First-principles data

Within DFT (PBE), NaNS2 (Imm2) is found to have a hole mass (harmonic mean over directions) of 2.612 m_e.
Zr2TiGeO8 (Cm) ((010)-plane biaxial strain: -2.4%) was studied in DFT-LDA (remark: doubtful), where its hole mass (harmonic mean over directions) equals 2.903 m_e.
Within r2SCAN meta-GGA, cubic perovskite RbPbCl3 (Pm-3m) (at 1 GPa) is found to have a hole mass (harmonic mean over directions) of 0.187 m_e.
W2SSe3 (P3m1) (-0.5% axial strain in the [1-100] direction) was studied in GFN1-xTB (tight binding), where its hole mass (harmonic mean over directions) equals 0.773 m_e, its energy relative to the unstrained cell equals 0.265 meV/atom and its uniaxial stress, positive in tension equals -0.926 GPa.
fergusonite YNbO4 (C2/c) (+1.5% uniaxial strain along [001]) was studied in r2SCAN+rVV10, where its hole mass (harmonic mean over directions) equals 1.735 m_e.
InAlP2 (R3m) ((0001)-plane biaxial strain: -2%) was studied in vdW-DF-cx, where its hole mass (harmonic mean over directions) equals 0.299 m_e.
Within PBE+D4, a sheet of Bi2Te2S (+1% biaxial strain in its plane) is found to have a hole mass (harmonic mean over directions) of 0.346 m_e, an energy relative to the unstrained cell of 1.499 meV/atom and a mean in-plane stress, positive in tension of 0.811 N/m.
Within DFT-LDA, Cs2Ga2SO3 (R-3m) (remark: doubtful) is found to have a hole mass (harmonic mean over directions) of 2.186 m_e.